Computed values

HSE06 hybrid DFT gives a neutral Ti vacancy (VTi) (site 1 of 2) in AlTi₄SiC₂ (P6̄m2) (periodic cell with 32 atoms) a density of states within about 0.4 eV of the Fermi level of 0.305 states/eV per atom.

r2SCAN meta-GGA gives Ni substituting for Ag in Ag2CO3 (P21/m) (1 in 12) a net spin moment of the cell of 1 μB and a largest spin moment on one atom of 0.949 μB.